Computed values

Task: estimate the r2SCAN meta-GGA result for EuAuIn2 (Cmcm) (element: In).
Answer: average screening-induced shift of the indium 3d5/2 level 0.00 eV